| Formula | Symmetry | Case | Functional | Atomic volume [A^3/atom] |
|---|---|---|---|---|
| ordered AlP0.5Sb0.5 | R3m, No. 160 | under uniaxial strain of +2.25% in the [0001] direction | r²SCAN | 25.1 |
| PdPt8 | I4/mmm, No. 139 | - | r²SCAN | 15.2 |